First-principles data

HSE06 ΔSCF on r2SCAN+rVV10 geometries predicts that a C atom (bonded to 4 C) of intact adsorbed tBuCOOH on amorphous HfO2 with 6.7 OH per nm² (coverage 0.84 per nm²) (remark: not checked against measurements; one small patch, and a learned potential made the glass; at best metastable, as a reacted form is lower) has a core-level C 1s binding-energy shift (relative to C bonded to 4 C in gaseous tBuCOOH) of -0.73 eV. PBEsol ΔSCF on r2SCAN+rVV10 geometries predicts that a C atom (in a molecule with no bond to the surface; bonded to N and 2 C; C-N 1.36 Å, C-C 1.40 to 1.41 Å) of intact adsorbed benzotriazole on α-cristobalite SiO2(101) with 4.9 Q³ silanols/nm² (coverage 0.61 per nm²) (remark: not checked against measurements) has a core-level C 1s binding-energy shift (relative to C bonded to N and 2 C in gaseous benzotriazole, 1.36, 1.39 and 1.41 Å from its heavy neighbours) of -0.06 eV. RPBE ΔSCF on r2SCAN+rVV10 geometries gives a C atom (bonded to 3 H and C; one of 3 alike) of intact adsorbed (2,4-dimethylpentadienyl)(ethylcyclopentadienyl)ruthenium on Ru(0001) slab with an ordered (2×2) overlayer of O adatoms in threefold hcp positions (¼ monolayer) (coverage 0.99 per nm²) (remark: not checked against measurements; the hole is probably overscreened in this small cell) a core-level C 1s binding-energy shift (relative to C bonded to 3 H and C in gaseous Ru(EtCp)(dmpd), 1.51 Å from its heavy neighbour, after adding the adsorbate-free surface's work function) of -0.27 eV. HSE06 ΔSCF on r2SCAN+rVV10 geometries predicts that a C atom (bonded to 2 H and O, and to Si of the surface) of intact adsorbed HCHO on pristine p(2×2)-reconstructed Si(100) with buckled dimers (coverage 0.85 per nm²) (remark: not checked against measurements) has a C 1s core-level shift (CLS) referenced to C coordinated by 2 H and O in gas-phase HCHO of -4.50 eV.